Calculated properties

compound & space group & system & method & remark & work function [eV] \\
\hline
YAsO(100) surface & Imm2 & 9.8 Å thick film & HSE06 & doubtful: the cell's symmetry or starting geometry may have kept it from a lower structure & 4.05 \\